First-principles data

With r²SCAN, we obtain for the (Au_Si + Mn_i) complex in elemental silicon (lowest-energy structure taken separately for each charge) a relaxation volume in charge state -1 with the Fermi level at the valence band maximum of 10.5 Å³, a relaxation volume in charge state -1 with the Fermi level at the conduction band minimum of 13.3 Å³, a gradient of formation energy against tensile biaxial strain, (001) plane, charge -1, p-type limit (EF at VBM) of -80 meV/%, a dE_f/dε for uniaxial stress ∥ [110] (ε > 0 in tension, q = -1, EF = E_VBM, min. over orientations) of -42 meV/% and an upper limit over orientations of the formation energy vs. tensile strain slope, uniaxial stress along [110], charge -1, Fermi energy at the valence band edge of -33 meV/%.
With DD-r2SCAN, we obtain for the (Ca_Al + V_O) complex in alpha-aluminum(III) oxide [R-3c, no. 167] (lowest-energy structure taken separately for each charge) (remark: not checked against measurements) a defect relaxation volume for q = 0 of 8.7 Å³.
Calculations on the (Li_Be + V_O) complex in alpha-beryllium monoxide (lowest-energy structure taken separately for each charge) with HSE06 (remark: not checked against measurements) yield a defect relaxation volume for q = 0 of 4.3 Å³, a strain derivative of the formation energy in charge state 0 under tensile biaxial strain in the (001) plane of -104 meV/%, a lowest slope of formation energy vs. tensile strain among defect orientations, uniaxial stress along [100], charge 0 of -48 meV/% and a strain derivative of the defect formation energy for uniaxial stress along [100] (tensile strain positive), charge state 0, maximum over defect orientations of -35 meV/%.
With HSE06, we obtain for interstitial vanadium (V, which isn't a vacancy) in α-quartz GeO2 [P3121] (in the lowest form on its migration path) (remark: a rival form or path lies close; not checked against measurements) a relaxation volume in charge state +2 with the Fermi level at the valence band maximum of 6.8 Å³ and a relaxation volume in charge state +2 with the Fermi level at the conduction band minimum of 24.8 Å³.
With r²SCAN, we obtain for a P_i center in rhodium monosilicide [Pnma, no. 62] (lowest-energy site, P kicks out Si and occupies its site, P coordinated by 6 Rh and 2 Si, host Si displaced off-lattice) (remark: rough, from a coarse k-mesh) a relaxation volume of 14.8 Å³.
With r²SCAN, we obtain for Cl on Si's site near Si on Hf's site in hafnium disilicide [Cmcm, no. 63] a defect relaxation volume (216-site supercell) of 9.9 Å³, a d_min(defect–Hf) of 2.57 Å and a Bader charge on the Cl point-defect atom of -0.82 e.
With HSE06, we obtain for the (Hf_La + Hf_La) complex in A-type lanthanum sesquioxide (lowest-energy structure taken separately for each charge) (remark: depends on the cell's size; not checked against measurements) a relaxation volume in charge state +2 with the Fermi level at the valence band maximum of -4.1 Å³, a relaxation volume in charge state +2 with the Fermi level at the conduction band minimum of -2.4 Å³, a gradient of formation energy against tensile biaxial strain, (001) plane, charge +2, p-type limit (EF at VBM) of 264 meV/%, a dE_f/dε for uniaxial stress ∥ [100] (ε > 0 in tension, q = +2, EF = E_VBM, min. over orientations) of 33 meV/% and an upper limit over orientations of the formation energy vs. tensile strain slope, uniaxial stress along [100], charge +2, Fermi energy at the valence band edge of 58 meV/%.
With PBEsol, we obtain for an Al_i center in cubic boron monoarsenide (minimum-energy geometry along the jump path) (remark: not checked against measurements) a relaxation volume in charge state +3 with the Fermi level at the valence band maximum of 17.2 Å³ and a relaxation volume in charge state +3 with the Fermi level at the conduction band minimum of 13.8 Å³.
Calculations on the (Ca_Zr + Nb_Zr) complex in monoclinic zirconium(IV) oxide [P21/c, no. 14] (lowest-energy structure taken separately for each charge) with DD-r2SCAN (remark: the pair may not be bound; not checked against measurements) yield a relaxation volume in charge state -3 with the Fermi level at the valence band maximum of 12.7 Å³ and a relaxation volume in charge state -3 with the Fermi level at the conduction band minimum of 11.8 Å³.
With r²SCAN, we obtain for a C_i center in rhombohedral lanthanum aluminium oxide [R-3c, no. 167] (minimum-energy geometry along the jump path) (remark: rough, as the host's stress is far from linear; a rival form or path lies close; not checked against measurements) a relaxation volume in charge state -2 with the Fermi level at the valence band maximum of 19.0 Å³ and a relaxation volume in charge state -2 with the Fermi level at the conduction band minimum of 20.9 Å³.
With RPBE, we obtain for S trapped at a vacancy in Ni [Fm-3m] (ferromagnetic, S next to 12 Ni) (remark: rough, from a coarse k-mesh) a relaxation volume of 1.7 Å³.
With r²SCAN, we obtain for Mn on Zn's site in zinc-blende ZnSe [F-43m] (in its lowest form at each charge) (remark: not checked against measurements) a defect relaxation volume for q = 0 of 4.9 Å³, a strain derivative of the formation energy in charge state 0 under tensile biaxial strain in the (001) plane of -17 meV/% and a dE_f/dε (uniaxial stress ∥ [110], tensile ε > 0, q = 0) of -8 meV/%.
Calculations on a B_i center in gallium monophosphide (minimum-energy geometry along the jump path) with HSE06 (remark: a rival form or path lies close; not checked against measurements) yield a relaxation volume in charge state -1 with the Fermi level at the valence band maximum of 10.5 Å³ and a relaxation volume in charge state -1 with the Fermi level at the conduction band minimum of 13.7 Å³.
Calculations on the (As_Si + Be_Si) complex in 4H-carborundum (lowest-energy structure taken separately for each charge) with r²SCAN (remark: not checked against measurements) yield a defect relaxation volume for q = 0 of 1.4 Å³, a strain derivative of the formation energy in charge state 0 under tensile biaxial strain in the (001) plane of -22 meV/%, a lowest slope of formation energy vs. tensile strain among defect orientations, uniaxial stress along [100], charge 0 of -30 meV/% and a strain derivative of the defect formation energy for uniaxial stress along [100] (tensile strain positive), charge state 0, maximum over defect orientations of 4 meV/%.
Calculations on the (Al_Hf + Ta_Hf) complex in polar orthorhombic hafnium(IV) oxide [Pca21, no. 29] (lowest-energy structure taken separately for each charge) with HSE06 (remark: not checked against measurements) yield a relaxation volume in charge state -1 with the Fermi level at the valence band maximum of -3.4 Å³ and a relaxation volume in charge state -1 with the Fermi level at the conduction band minimum of -4.8 Å³.
With r²SCAN, we obtain for a F_i center in vanadium metal [Im-3m, no. 229] (most stable position, F coordination: 6 V) (remark: run without spin, though r2SCAN would give the crystal moments; rough, from a coarse k-mesh) a relaxation volume of 8.3 Å³.